DFT (r2SCAN) run on PrRh4B4 [P42/nmc] finished: shear modulus = 101 GPa, Young's modulus = 264 GPa, Poisson ratio = 0.31, density = 9.18 g/cm³, hydrostatic bulk modulus = 235 GPa, universal anisotropy index = 0.43